DFT results

Formula, Functional, Remark, "Standard deviation over sites of the reaction energy of filling the O vacancy (from ½F2, charge +2 when empty and +1 when filled, Fermi level at the conduction band minimum) [eV]"
fluorine substituting for oxygen in amorphous indium zinc oxide with In:Zn = 2:1, DD-PBE0, a learned potential made the glass; not checked against measurements, 0.59